{"formula": "single tungsten adatom on the clean (001) face of tetragonal W2N isostructural with β-Mo2N", "xc": "RPBE", "remark": "the same calculation in r2SCAN+rVV10 missed its lab check on metal adatoms; the adatom is metastable, as it's lower once it enters or rearranges the surface; the surface is metastable, as it has a lower form", "energy change on adsorbing an isolated atom on the surface (negative if bound) [eV]": -5.162}
{"formula": "lone W adatom on W(110) capped with one pseudomorphic Nb monolayer", "xc": "RPBE", "remark": "the same calculation in r2SCAN+rVV10 missed its lab check on metal adatoms; functionals disagree on its spin; the added element's arrangement is assumed", "energy change on adsorbing an isolated atom on the surface (negative if bound) [eV]": -5.193}
{"formula": "lone Mo ad-atom on Cu(111)", "xc": "r2SCAN+rVV10", "remark": "this method missed its lab check on metal adatoms", "energy change on adsorbing an isolated atom on the surface (negative if bound) [eV]": -2.536}
{"formula": "isolated Si adatom on clean, distorted cubic TaN(100)", "xc": "RPBE", "remark": "not checked against measurements; the adatom is metastable, as it's lower once it enters or rearranges the surface; a soft, vacancy-free slab, unlike the real crystal", "energy change on adsorbing an isolated atom on the surface (negative if bound) [eV]": -3.867}
{"formula": "a single Ag adatom on one layer of pseudomorphic Ag on Mo(110)", "xc": "RPBE", "remark": "the same calculation in r2SCAN+rVV10 missed its lab check on metal adatoms; the clean slab's structure differs between functionals; the added element's arrangement is assumed", "energy change on adsorbing an isolated atom on the surface (negative if bound) [eV]": -1.713}
{"formula": "a single Au adatom on Si(111), with one H on each top Si atom", "xc": "r2SCAN+rVV10", "remark": "this method missed its lab check on metal adatoms; it has partly or wholly broken a bond of the surface", "energy change on adsorbing an isolated atom on the surface (negative if bound) [eV]": -1.614}
{"formula": "lone In ad-atom directly on InP(110), with no layer in between", "xc": "r2SCAN+rVV10", "remark": "this method missed its lab check on metal adatoms", "energy change on adsorbing an isolated atom on the surface (negative if bound) [eV]": -2.117}
{"formula": "isolated Ru atom on TiN(111) precovered with 1 ML of NH at the next-layer N positions", "xc": "RPBE", "remark": "the same calculation in r2SCAN+rVV10 missed its lab check on metal adatoms; the adatom is metastable, as it's lower once it enters or rearranges the surface; it has partly or wholly broken a bond of the surface; an idealized termination", "energy change on adsorbing an isolated atom on the surface (negative if bound) [eV]": -3.064}
{"formula": "lone Ru ad-atom on Ta(100)", "xc": "GGA-PBEsol", "remark": "the same calculation in r2SCAN+rVV10 missed its lab check on metal adatoms", "energy change on adsorbing an isolated atom on the surface (negative if bound) [eV]": -8.703}
{"formula": "a single Ta adatom on Co(0001)", "xc": "r2SCAN+rVV10", "remark": "this method missed its lab check on metal adatoms", "energy change on adsorbing an isolated atom on the surface (negative if bound) [eV]": -6.568}
{"formula": "a single Al adatom on Al(110)", "xc": "RPBE", "remark": "the same calculation in r2SCAN+rVV10 missed its lab check on metal adatoms", "energy change on adsorbing an isolated atom on the surface (negative if bound) [eV]": -3.220}
{"formula": "a single H adatom on bare β-Mo2N(001)", "xc": "RPBE", "remark": "not checked against measurements", "energy change on adsorbing an isolated atom on the surface (negative if bound) [eV]": -2.578}